Calculated properties

crystal & space group & theory & ΔE_f [eV/atom] & experiment \\
\hline
Na4MnPtS4 & Ibam, #72 & r²SCAN & -1.0 & - \\
bismuth oxide & Cmc2_1, #36 & GGA-PBE & -1.1 & Bi2O3 (monoclinic, P21/c): formation enthalpy = -574 kJ/mol (298 K) \\
IrSiTe3 & R-3, #148 & r2SCAN+rVV10 & -0.2 & - \\
NiGa2Se4 & P-3m1, #164 & r2SCAN+rVV10 & -0.6 & - \\
LiTiRuGa & F-43m & r²SCAN & -0.4 & - \\
CsNiPdF5 & Imma, #74 & r2SCAN+rVV10 & -2.2 & - \\
GdNiZnGa3 & Cmcm, #63 & r2SCAN+rVV10 & -0.5 & - \\
CsCuF4 & P4/mbm, #127 & r²SCAN & -2.2 & - \\